## Ba2NiPtO6 in P21/m
r2SCAN+U results
cell volume per atom: 14.4 Å³ per atom

## CsRb(SH)(SeH) in Pm, #6
r2SCAN+rVV10 results
cell volume per atom: 29.3 Å³ per atom

## Ge6SiO8 in F-43m, #216
r2SCAN results
cell volume per atom: 16.1 Å³ per atom

## Re2BC in P-6m2, #187
r2SCAN results
cell volume per atom: 10.2 Å³ per atom